{"compound": "orthorhombic silicon carbide (SiC)", "space_group": "No. 45", "method": "PET-OMat-S (machine-learned potential)", "ΔE_mix vs. Ia3̄ Si and Ia3̄ C [meV atom⁻¹]": -13.33}